Within HSE06 hybrid DFT, Sc3InS6 [C2/c] is found to have a calculated bandgap energy of 2.21 eV.

Ta3GaC [Cmcm, #63] was studied in r2SCAN meta-GGA, where its product of bulk resistivity and electron mean free path equals 19.1 10⁻¹⁶ Ω m², its ρ0λ along the optimal transport axis equals 15.3 10⁻¹⁶ Ω m², its ρ0λ along the worst transport axis equals 31.1 10⁻¹⁶ Ω m² and its charge-current spin polarization Pj (majority spin positive) equals 0.00 %.

SrBi2O6 [P-31m, #162] was studied in evGW0 from r2SCAN, where its Eg^dir (evGW₀) equals 3.52 eV.

YCu2Ge2(112) [I4/mmm, #139] was studied in DFT (PBEsol), where its surface energy σ equals 1.37 J m-2.

Nb2MnFe3(21-30) [P63/mmc, #194] was studied in r2SCAN meta-GGA, where its surface energy σ equals 2.67 J m-2.

Within Boltzmann equation in r2SCAN, HgIn4P4S [R3m, #160] is found to have a fraction of the phonon thermal conductivity carried by interband tunneling at 300 K (r2SCAN BTE) of 1.36 % and a ⟨Γ/ω⟩ (phonon BTE, r2SCAN, 300 K) of 1.81 %.

μ-Nb6Co7 [R-3m, #166] was studied in r2SCAN meta-GGA, where its average volume per atom equals 13.9 A^3/atom.

Sr2PdO3 [C2/c] was studied in r2SCAN meta-GGA, where its modulus of elasticity in shear equals 49 GPa and its modulus of elasticity in tension equals 128 GPa.

Within r2SCAN meta-GGA, Ti2NbPd [P4/mmm, #123] is found to have a charge-current spin polarization Pj (majority spin positive) of 0.00 %, a minimum directional plasma frequency of 3.94 eV, a maximum directional plasma frequency ωp,max of 5.49 eV, a product of bulk resistivity and electron mean free path of 9.3 10⁻¹⁶ Ω m², a ρ0λ along the optimal transport axis of 7.8 10⁻¹⁶ Ω m² and a ρ0λ along the worst transport axis of 15.0 10⁻¹⁶ Ω m².

Fe3CoB4 [Pm, #6] was studied in r2SCAN meta-GGA, where its magnetic moment equals 0.00 μB/atom.

Ag2BeSiTe4 [I-4] was studied in phonons at Γ and the response to a field (r2SCAN), where its static dielectric constant εs (AMSET input) equals 10.7 and its effective polar optical phonon energy equals 24 meV.

Within r2SCAN meta-GGA, Y2CSe [R-3m, #166] is found to have a density of 5.52 g/cm^3, an energy above the convex hull of competing phases of -49 meV atom⁻¹ and an energy of cohesion of 6.01 eV atom⁻¹.

Within r2SCAN meta-GGA, Li9SrAl3 [C2/m, #12] is found to have a magnetic moment of 0.00 μB/atom.

Within r2SCAN meta-GGA, Ba3Si2As4 [C2/c] is found to have a calculated bandgap energy of 1.04 eV.

bct Sn(110) [I4/mmm, #139] was studied in r2SCAN meta-GGA, where its surface energy σ equals 0.37 J m-2. Experimentally, Sn (phase not stated) has a mean surface energy of 0.685 J/m² (at high temperature, zero creep).

Hf2ZrN4 [Cmcm] was studied in HSE06 hybrid DFT, where its average volume per atom equals 11.9 A^3/atom.

Mg2CdZn2S5 [I-4m2] was studied in r2SCAN's bands fitted to HSE06's (with spin-orbit coupling), where its HSE06 band gap of the underlying bands, including spin–orbit coupling equals 3.40 eV.

Ba2AgScO4 [P4/mmm] was studied in HSE06 hybrid DFT, where its calculated bandgap energy equals 3.16 eV.

The (110) surface of BaRu2Ge2 [Fddd] was studied in r2SCAN meta-GGA, where its electron work function equals 3.80 eV.

Within a photodiode's simulation (drift-diffusion, with HSE06's gap and AMSET on r2SCAN's bands), β-GeS2 is found to have a photodiode cut-off frequency of 0.42 GHz, a η × f_3dB of 0.06 GHz, a saturation photocurrent density of 55.5 A/cm² and a photodiode quantum efficiency (QE) at 355 nm of 15 %.

Mg2Si3O8 [C2/m, #12] was studied in r2SCAN+rVV10, where its formation energy from the elements equals -3.00 eV atom⁻¹.

AgCd2InS4 [Cm, #8] was studied in r2SCAN meta-GGA, where its electronic dielectric permittivity εel (r2SCAN meta-GGA) equals 6.15.

Within the Bethe-Salpeter equation (on r2SCAN's bands), Ca4NdO(BO3)3 [Cm, #8] is found to have a BSE-calculated electron–hole binding energy of the lowest-lying spin-singlet exciton of 1.090 eV, a ΔEST of 64.3 meV, a lowest bright exciton oscillator strength for optimally polarised light of 0.62 per nm³, a first bright exciton's total oscillator strength of 0.21 per nm³, an offset above S1 of the lowest singlet exciton that is not optically dark of 159 meV and a first bright exciton energy above S1 of 258 meV.

La2Be2O5(001) [C2/c, #15] was studied in r2SCAN meta-GGA, where its surface energy σ equals 1.32 J m-2.